DFT results

[DFT (PBEsol)] orthorhombic GeAs2S2Te2 (No. 25), 0.5 GPa: atomic volume = 24.0 Å³/atom
[DFT (PBEsol)] monoclinic Sr2Bi2O2S3 (No. 12): atomic volume = 22.2 Å³/atom
[SevenNet-l3i5 (machine-learned potential)] tetragonal ZrMn2P2 (No. 139) (remark: doubtful: it relaxed to a cell whose proportions differ from the given one's by over 8%): atomic volume = 13.8 Å³/atom
[DFT (PBEsol)] Pt3Te2 (Cmcm): atomic volume = 19.8 Å³/atom
[MACE-MPA-0 (machine-learned potential)] orthorhombic Ru2PtMn (No. 47): atomic volume = 14.0 Å³/atom
[DFT (r2SCAN)] Nb2Cr2CN2 (Imm2): atomic volume = 11.1 Å³/atom
[DFT (PBEsol)] cubic Ag2CuSn (No. 225), 4 GPa: atomic volume = 16.4 Å³/atom
[PET-OMat-S (machine-learned potential)] ScLuZr6 (P-6m2): atomic volume = 24.0 Å³/atom